Calculated properties

InGaZnO4 (amorphous, low density, 5.24 g/cm³), In atom (neighbours O at 2.06, 2.06, 2.09 and 2.11 Å; nearest metal Zn at 3.24 Å; 5.4 Å from the defect) at an O vacancy (charge +1; the missing O was bonded to 1 In, 1 Ga and 2 Zn; nearest metals In at 1.9 Å, Zn at 2.3 Å, Zn at 2.4 Å, Ga at 2.7 Å and Zn at 3.6 Å) by r2SCAN (remark: a learned potential made the glass; this form is never the stable one in HSE06) -> integrated s spin density within the atom's PAW sphere 0.005 electrons, p-projected spin density integrated over the atomic PAW sphere 0.002 electrons, d component of the site-projected spin magnetisation (PAW sphere) 0.001 electrons